Crystal, Symmetry, Case, Functional, Remark, Energy per atom relative to the bulk crystal at 0 K [eV/atom], Excess energy normalized by the nominal surface area at 0 K [J/m2]
tungsten carbide, #187, "suspended (11-20)-oriented film, 0.44 nm in thickness,, 3 monolayers", PBEsol on rescaled r2SCAN geometries, not checked against measurements, 1.247, 4.22
molybdenum, #229, "suspended (111)-oriented film, 1.37 nm in thickness,, 15 monolayers", DFT (r2SCAN), not checked against measurements, 0.467, 3.25